DFT results

Task: estimate the HSE06 result for Li2NiGeO4 (space group C2/m) (temperature: 300) (remark: without scattering by spins).
Answer: highest principal lattice thermal conductivity at 300 K from the Peierls–Boltzmann equation with the HSE06 hybrid functional 15.53 W m⁻¹ K⁻¹, average isotopically pure lattice thermal conductivity at 300 K (BTE, HSE06) 11.61 W m⁻¹ K⁻¹, lattice thermal conductivity κ_a at 300 K (Boltzmann transport, HSE06 hybrid functional) 6.10 W m⁻¹ K⁻¹, HSE06 phonon thermal conductivity in the b direction at 300 K from Boltzmann transport theory 15.53 W m⁻¹ K⁻¹ and phonon thermal conductivity along c at 300 K from Boltzmann transport calculations with the HSE06 hybrid functional 12.72 W m⁻¹ K⁻¹

Task: estimate the the Boltzmann equation for a metal (r²SCAN, scaled by Ziman's formula, with PBEsol's spin-orbit correction) result for monoclinic lanthanum indium bismuth antimonide LaInBiSb (space group P21/m, No. 11) (spin-orbit: if heavy).
Answer: Ziman resistivity ρ_e-ph at T = 77 K (r²SCAN plus SOC correction, if any) 9.01 uOhm cm